With HSE06 on r2SCAN+rVV10 geometries, we obtain for a free-standing (101) film of 6 cation layers cut from polar orthorhombic (Pca21) ZrO2 (polar axis c, bare) (remark: not checked against measurements; it may have no barrier to the lower form; only metastable; the k-mesh can miss a band edge) an ionization energy (IE) of the surface toward which the polarization points of 5.60 eV, an ionization potential of the negatively polarized surface of 7.19 eV, an E_ea (positively polarised face) of 1.61 eV, a P− surface electron affinity of 3.20 eV and a computed E_gap (counting any surface states) of 3.99 eV.
Calculations on a slab model of the orthorhombic Pca21 Hf0.5Zr0.5O2 (010) surface (free-standing, 6 cation layers) (polarization along the c axis, alternating Hf/Zr layers, coverage of 3 H2O per 27 Å² on each surface) with one-shot HSE06 on r2SCAN+rVV10 orbitals and geometries (remark: not checked against measurements; some molecules are loosely bound and turn easily; sensitive to the arrangement of H; the k-mesh can miss a band edge) yield a mean ionization potential (IP) of the top and bottom surfaces of 7.12 eV, an E_ea averaged over the two sides of 1.27 eV and a computed E_gap (counting any surface states) of 5.85 eV.
With r2SCAN+rVV10, we obtain for a slab model of the orthorhombic Pca21 HfO2 (110) surface (free-standing, 8 cation layers) (c as the polar axis, 2 O removed from each side per 36 Å² cell, 2 F added for every O removed) (remark: not checked against measurements; the k-mesh can miss a band edge) a mean ionization potential (IP) of the top and bottom surfaces of 9.76 eV, an E_ea averaged over the two sides of 4.67 eV and a computed E_gap (counting any surface states) of 5.09 eV.